Simulation summary

| crystal | symmetry | system | functional | remark | result | experiment |
|---|---|---|---|---|---|---|
| tetragonal Au2 Cr1 Pt9 | P4/mmm | - | r²SCAN | - | net magnetization 0.29 Bohr magnetons per atom | - |
| rhombohedral Pd6 Ta7 | R-3m | lattice parameters set to Ta7Ni6 values | r²SCAN | - | calculated E_gap 0.00 eV | - |
| trigonal Ga7 In1 S3 Se5 | P3m1 | (0001) biaxial strain, ε = -3% | PET-MAD-S 1.6+D3(BJ) (machine-learned potential) | - | average volume per atom 22.7 Å³ per atom | - |
| PtCoAl | C2/m | - | r²SCAN | - | net magnetization 0.47 Bohr magnetons per atom | - |
| rhombohedral Al4 C6 V3 | R-3m | - | PBEsol | - | N(E) within ~0.4 eV of E_F 0.342 states/eV per atom | - |
| Sm2Cu2In | Cmmm | - | MACE-MPA-0 (machine-learned potential) | without LO-TO splitting | top zone-centre optical mode 163 1/cm | - |
| monoclinic I4 Mg1 V1 | P2/m | - | PET-OMat-S+D3(BJ) (machine-learned potential) | without LO-TO splitting | top zone-centre optical mode 249 1/cm | - |
| α-cristobalite SiO2 | P4_12_12 | +1.5% [001]/[110] shear strain | rMS-RPBEl | - | m_e* 0.56 m_e | SiO2 (amorphous): electron mass 0.5 m_e (film, tunnelling effective mass, thermally grown thin oxide, Fowler-Nordheim tunnelling) |